Calculated properties

Q: What does r²SCAN+rVV10 give for orthorhombic copper germanate?
A: The C11 is 49.8 GPa, the C12 is 33.7 GPa, the C13 is 43.9 GPa, the C22 is 344 GPa, the C23 is 42.1 GPa and the C33 is 78.9 GPa.

Q: What does r2SCAN give for Ta2Pt9Ag (space group P4/mmm, tetragonal)?
A: The C11 is 345 GPa, the C12 is 206 GPa, the C13 is 206 GPa, the C33 is 330 GPa, the C44 is 116 GPa and the C66 is 117 GPa.

Q: What does r²SCAN+U give for LaYCo2O6 (space group Pmc21)?
A: The C44 is 127 GPa, the C55 is 116 GPa and the C66 is 102 GPa.

Q: What does r2SCAN give for CsK(H6TeO6)(SO4) (space group P21/c)?
A: The C44 is 15.6 GPa, the C55 is 18.2 GPa, the C66 is 15.2 GPa, the C15 is 0.7 GPa, the C25 is -4.8 GPa and the C35 is 1.3 GPa.

Task: estimate the r2SCAN result for Pr2NCl3 (space group Ibam, orthorhombic) (remark: elastically unstable).
Answer: C44 -4.3 GPa, C55 6.4 GPa and C66 33.9 GPa

Q: What does r²SCAN+U give for KNiH9C2O10 (space group P-1)?
A: The C24 is 22.8 GPa, the C25 is 6.8 GPa, the C26 is 6.2 GPa, the C34 is 18.1 GPa, the C35 is 8.7 GPa and the C36 is 6.5 GPa.

Task: estimate the r²SCAN+rVV10 result for KAlH4P4O14 (space group P-1, triclinic).
Answer: C24 -18.6 GPa, C25 -3.3 GPa, C26 -11.4 GPa, C34 -15.1 GPa, C35 2.5 GPa and C36 -22.3 GPa

Task: estimate the r²SCAN+U result for NiVF6 (space group P-1, triclinic).
Answer: C24 -25.2 GPa, C25 -4.3 GPa, C26 -1.1 GPa, C34 -0.9 GPa, C35 -0.4 GPa and C36 -1.1 GPa

Task: estimate the r²SCAN+U result for Cs4FeO4 (space group P21/c).
Answer: C44 12.0 GPa, C55 12.3 GPa, C66 7.2 GPa, C15 2.4 GPa, C25 9.2 GPa and C35 5.9 GPa

Q: What does r²SCAN+rVV10 give for (C6H6O2)(C10H2N4) (space group P-1, triclinic)?
A: The C11 is 27.8 GPa, the C12 is 11.4 GPa, the C13 is 14.0 GPa, the C22 is 20.2 GPa, the C23 is 5.8 GPa and the C33 is 22.3 GPa.

Task: estimate the r2SCAN result for YWN3 (space group P21/m, monoclinic).
Answer: C11 222 GPa, C12 66.3 GPa, C13 27.3 GPa, C22 188 GPa, C23 88.3 GPa and C33 204 GPa

Task: estimate the r²SCAN+rVV10 result for Mn(SeO4)2 (space group C2/m, monoclinic).
Answer: C46 -3.2 GPa